Simulation summary

## ordered ZnS0.5Se0.5 [Pmc21], (010) face, 20.5 Å film
DFT-PBEsol results
E_vac − E_CBM: 4.26 eV